Computed values

compound & case & functional & remark & net magnetic moment (spin only) in charge state -1 [μ_B] & minimum bond length at the H atom (H–Si bond), charge state -1 [angstrom] & IAO charge on the hydrogen atom (q = -1) [e] \\
\hline
interstitial hydrogen near the interfaces of a HfO₂/SiO₂ bilayer dielectric on Si(001) & 2.8 Å into the a-SiO₂ layer from interface 3, its second interface with HfO₂, bonds to 1 O when charged +1, to 1 Si when charged -1 & HSE & one site in one model; its depth differs with its charge & 0.00 & 1.479 & -0.21 \\